When tetragonal SRO in I4/mcm (+1% strain applied along the [001] axis) is calculated with PET-OMat-S (machine-learned potential), the strain energy per atom is 0.688 meV per atom and the applied uniaxial stress (σ > 0 for tension) is 1.792 GPa. We ran HSE06@PBE on Ga5AlP6 in P3m1 and found that its calculated min. direct gap is 2.148 eV.